Computed values

crystal & space group & system & functional & lowest optical-branch frequency at the BZ center (negative for an imaginary mode) [cm-1] \\
\hline
SiO2 & Fd-3m & +2.4% uniaxial strain along [111], other dimensions held & Vashishta (force field) & -142.4 \\
SeTe$_{2}$Zn$_{3}$ & I-4m2 & +2.4% [001] uniaxial strain & GGA-PBEsol & 50.78 \\
NiSiTa & F-43m & - & optB88-vdW & 226.5 \\
KLaRu2O6 & Amm2 & +2.4% biaxial strain in the (001) plane & MACE-MPA-0 (machine-learned potential) & 84.53 \\